Computed values

hexagonal SnGe [P6_3mc]
functional: GGA-PBEsol
remark: doubtful
density of electronic states g(E) within roughly 0.2 eV on either side of the Fermi level: 0.037 states/eV per atom

hexagonal NiMnP [P-62m]
functional: PET-OMat-S (machine-learned potential)
atomic volume: 11.3 A^3/atom

VWN2 [Pmm2], +2.4% biaxial strain in the (001) plane, other dimensions held
functional: WC
density of electronic states g(E) within roughly 0.2 eV on either side of the Fermi level: 0.501 states/eV per atom

trigonal SnSi5C6 [P31m]
functional: GGA-PBEsol
calculated E_g (direct): 2.290 eV

hexagonal InTaScC [P6_3mc], (0001) plane strained biaxially by +0.8%
functional: GGA-PBEsol
atomic volume: 16.5 A^3/atom

TaWMo2S8 [Pmm2], +2.4% uniaxial strain along [100]
functional: PBE+D3(BJ)
lattice parameter a: 3.267 Å
b: 11.94 Å
lattice constant c: 5.502 Å
ρ: 6.289 g/cm^3
mean NN distance: 2.409 Å
shortest S–neighbor distance in the first coordination shell: 2.401 Å

orthorhombic KB2C6 [Amm2], uniaxial ε_[010] = +1.5%, ε_⊥ = 0
functional: GGA-PBE
mean NN distance: 1.646 Å
shortest B–neighbor distance in the first coordination shell: 1.528 Å
longest B bond length in the first coordination shell: 1.547 Å

cubic Sn3Si5 [P-43m], lattice parameters set to Si5Ge3 values
functional: B3LYP
calculated energy gap: 1.52 eV

monoclinic K3CsSe6 [Cm]
functional: LAK
calculated energy gap: 1.23 eV

orthorhombic SnSr2S4 [Ama2], (010) plane strained biaxially by +2.4%
functional: HSE06@PBE
calculated E_g (direct): 3.386 eV

tetragonal Sn2PbBaO6 [P4/mmm]
functional: GGA-PBEsol
B_0: 156 GPa

monoclinic BaSrRb2Br6 [P2_1/c]
functional: SevenNet-0 (machine-learned potential)
shear modulus (VRH average): 5.19 GPa
E_VRH: 13.80 GPa

monoclinic NiCoRu2Si8 [P2/m]
functional: LAK
calculated energy gap: 0.00 eV

MoRuCuAl6 [I4mm]
functional: PET-OMat-S (machine-learned potential)
lowest zone-center optical phonon frequency (negative if imaginary): 76.10 cm⁻¹

AgZn3 [P-6m2], +1.2% biaxial strain in the (0001) plane
functional: PBE+D4
atomic volume: 15.2 A^3/atom

hexagonal Al3Ti2C4 [P6_3/mmc], (11-20) plane strained biaxially by +1%
functional: GGA-PBE
atomic volume: 11.0 A^3/atom

monoclinic WSSe [Cm], (100) plane strained biaxially by +0.8%
functional: LDA
remark: doubtful
electron effective mass m*: 0.48 m₀

rutile GeO2 [P4_2/mnm]
functional: rigid-ion Morse (force field)
lowest zone-center optical phonon frequency (negative if imaginary): 217.9 cm⁻¹

tetragonal MnKRb2F5 [P4/mbm]
functional: r²SCAN
largest on-site spin moment: 4.520 μ_B

tetragonal Al2BiLuO6 [P4/mmm]
functional: r2SCAN+rVV10
calculated E_g (direct): 3.272 eV

tetragonal BaFCl [P4/nmm]
functional: GGA-PBEsol
electron effective mass m*: 0.54 m₀

SrGdCuO4 [I4mm]
functional: MACE-MPA-0 (machine-learned potential)
atomic volume: 12.8 A^3/atom

cubic Hg4SeTe3 [P-43m], -2.4% [111] uniaxial strain
functional: GGA-PBE
remark: without LO-TO splitting
highest optical phonon frequency at Γ: 140 cm⁻¹

monoclinic Mo4SSe7 [Pm], (001) plane strained biaxially by +0.75%
functional: GFN1-xTB (tight binding)
remark: doubtful: it relaxed to a cell whose proportions differ from the given one's by over 8%
atomic volume: 20.2 A^3/atom